| Compound | Symmetry | Case | Functional | Remark | Result |
|---|---|---|---|---|---|
| AgAl3In2Se8 | P-4 | - | evGW0@r2SCAN | - | theoretical smallest direct gap 2.297 eV; median energy of the optical transitions 6.717 eV |
| TaNbCo3Al3 | P4mm | +1% biaxial strain parallel to (001) | SCAN | doubtful: the average over energy may be far from the value at the Fermi level itself, and can even change the other way | density of states within about 0.2 eV of the Fermi level 0.814 states/eV per atom |